Simulation summary

crystal  symmetry  theory  remark  result
Cd3Te2S  P3m1, No. 156  r2SCAN + spin-orbit coupling  The undoped crystal's own electrons and holes change the coefficient by 10 μV/K or more up to 10¹⁸ per cm³ at 600 K and up to 10¹⁹ at 900 K, and the second set's often at heavier doping and lower temperature too. Those values, of which some even have their sign reversed, hang on the gap, and on giving electrons and holes the same relaxation time. r2SCAN usually makes a gap too narrow. HSE06 gives these bands a gap of 0.70 eV  intrinsic Seebeck coefficient at room temperature with DOS scattering -555 uV/K; intrinsic Seebeck coefficient at 600 K with DOS scattering -300 uV/K; intrinsic Seebeck coefficient at 900 K with DOS scattering -213 uV/K
Sr2ZnHfS5  Cmc21, No. 36  HSE06 + spin-orbit coupling  -  intrinsic Seebeck coefficient at 900 K with DOS scattering -816 uV/K
La2Pd2O5  P42/m, No. 84  r2SCAN + spin-orbit coupling  The undoped crystal's own electrons and holes change the coefficient by 10 μV/K or more up to 10¹⁸ per cm³ at 900 K, and the second set's often at heavier doping and lower temperature too. Those values hang on the gap, and on giving electrons and holes the same relaxation time. r2SCAN usually makes a gap too narrow. HSE06 gives these bands a gap of 2.84 eV; The holes are so heavy that they may hop rather than move in bands, which the calculation assumes  intrinsic Seebeck coefficient at 900 K with DOS scattering -790 uV/K
dzharkenite (FeSe2)  -  r2SCAN + spin-orbit coupling  The undoped crystal's own electrons and holes change the coefficient by 10 μV/K or more up to 10¹⁸ per cm³ at 300 K, up to 10²⁰ at 600 K and up to 10²¹ at 900 K, and the second set's often at heavier doping and lower temperature too. Those values, of which some even have their sign reversed, hang on the gap, and on giving electrons and holes the same relaxation time. r2SCAN usually makes a gap too narrow. HSE06 gives these bands a gap of 1.55 eV; The holes are so heavy that they may hop rather than move in bands, which the calculation assumes  intrinsic Seebeck coefficient at room temperature with DOS scattering -648 uV/K; intrinsic Seebeck coefficient at 600 K with DOS scattering -273 uV/K; intrinsic Seebeck coefficient at 900 K with DOS scattering -164 uV/K
Ag2HgGeTe4  I-4, No. 82  r2SCAN + spin-orbit coupling  The undoped crystal's own electrons and holes change the coefficient by 10 μV/K or more up to 10¹⁹ per cm³ at 300 K, up to 10¹⁹ at 600 K and up to 10²⁰ at 900 K, and the second set's often at heavier doping and lower temperature too. Those values, of which some even have their sign reversed, hang on the gap, and on giving electrons and holes the same relaxation time. r2SCAN usually makes a gap too narrow. HSE06 gives these bands a gap of 0.33 eV  intrinsic Seebeck coefficient at room temperature with DOS scattering -42 uV/K; intrinsic Seebeck coefficient at 600 K with DOS scattering -29 uV/K; intrinsic Seebeck coefficient at 900 K with DOS scattering -25 uV/K
SrGa2P2  R-3m  r2SCAN + spin-orbit coupling  The undoped crystal's own electrons and holes change the coefficient by 10 μV/K or more up to 10¹⁸ per cm³ at 600 K and up to 10¹⁹ at 900 K, and the second set's often at heavier doping and lower temperature too. Those values hang on the gap, and on giving electrons and holes the same relaxation time. r2SCAN usually makes a gap too narrow. HSE06 gives these bands a gap of 0.56 eV  intrinsic Seebeck coefficient at room temperature with DOS scattering 489 uV/K; intrinsic Seebeck coefficient at 600 K with DOS scattering 255 uV/K; intrinsic Seebeck coefficient at 900 K with DOS scattering 179 uV/K
Cu2O  Imma, No. 74  r2SCAN + spin-orbit coupling  The undoped crystal's own electrons and holes change the coefficient by 10 μV/K or more up to 10²⁰ per cm³ at 300 K, up to 10²¹ at 600 K and up to 10²¹ at 900 K, and the second set's often at heavier doping and lower temperature too. Those values, of which some even have their sign reversed, hang on the overlap, and on giving electrons and holes the same relaxation time. r2SCAN can close a real gap. HSE06 gives these bands a gap of 0.80 eV  intrinsic Seebeck coefficient at room temperature with DOS scattering -33 uV/K; intrinsic Seebeck coefficient at 600 K with DOS scattering -31 uV/K; intrinsic Seebeck coefficient at 900 K with DOS scattering -30 uV/K
BaAlGeF  P4/nmm, No. 129  r2SCAN + spin-orbit coupling  The undoped crystal's own electrons and holes change the coefficient by 10 μV/K or more up to 10²⁰ per cm³ at 300 K, up to 10²¹ at 600 K and up to 10²¹ at 900 K, and the second set's often at heavier doping and lower temperature too. Those values hang on the overlap, and on giving electrons and holes the same relaxation time. r2SCAN can close a real gap. HSE06 gives these bands no gap  intrinsic Seebeck coefficient at room temperature with DOS scattering -20 uV/K; intrinsic Seebeck coefficient at 600 K with DOS scattering -40 uV/K; intrinsic Seebeck coefficient at 900 K with DOS scattering -43 uV/K
tetragonal CsAuBr3 perovskite  I4/mmm, No. 139  HSE06 + spin-orbit coupling  -  intrinsic Seebeck coefficient at 600 K with DOS scattering 130 uV/K; intrinsic Seebeck coefficient at 900 K with DOS scattering 33 uV/K
Bi2Sn3Te2S4  R-3m  r2SCAN + spin-orbit coupling  The undoped crystal's own electrons and holes change the coefficient by 10 μV/K or more up to 10¹⁹ per cm³ at 300 K, up to 10²⁰ at 600 K and up to 10²⁰ at 900 K, and the second set's often at heavier doping and lower temperature too. Those values hang on the gap, and on giving electrons and holes the same relaxation time. r2SCAN usually makes a gap too narrow. HSE06 gives these bands a gap of 0.12 eV  intrinsic Seebeck coefficient at room temperature with DOS scattering -84 uV/K; intrinsic Seebeck coefficient at 600 K with DOS scattering -73 uV/K; intrinsic Seebeck coefficient at 900 K with DOS scattering -52 uV/K
Hf2ZrNiPd3As4  Pm, No. 6  HSE06 + spin-orbit coupling  -  intrinsic Seebeck coefficient at room temperature with DOS scattering -4 uV/K; intrinsic Seebeck coefficient at 600 K with DOS scattering 10 uV/K; intrinsic Seebeck coefficient at 900 K with DOS scattering 21 uV/K
BaSrZnAs2  Cmc21  HSE06 + spin-orbit coupling  -  intrinsic Seebeck coefficient at 600 K with DOS scattering -404 uV/K; intrinsic Seebeck coefficient at 900 K with DOS scattering -341 uV/K